Calculated properties

r2SCAN gives Sr3Pd2As4 in C2/m a DOS at the Fermi level of 0.43 per eV per atom. r2SCAN gives Sr2RhPdSn4 in Amm2 a DOS at the Fermi level of 0.39 per eV per atom.